Calculated properties

r²SCAN+D4 gives LuAgOSe in Pmmn a ΔHf of -2.10 eV/atom. r²SCAN+rVV10 gives K2CaMgBi2 in Pccm a ΔHf of -0.73 eV/atom. PBE gives TaWB2 in Amm2 a ΔHf of -0.61 eV/atom. r²SCAN gives MnClF in Pmn2_1 a ΔHf of -2.20 eV/atom. r²SCAN gives KSrGa2Sn2 in P63/mmc a ΔHf of -0.47 eV/atom. HSE06 gives KSiBO4 in P63 a ΔHf of -2.61 eV/atom. r²SCAN predicts that CsTl2CrTe3 in Pm has a ΔHf of -0.56 eV/atom. In the lab, CrIBr2 (phase not stated) shows a formation enthalpy of -79 kcal/mol (298 K). r²SCAN+rVV10 gives CrIBr2 in P-1 a ΔHf of -0.93 eV/atom.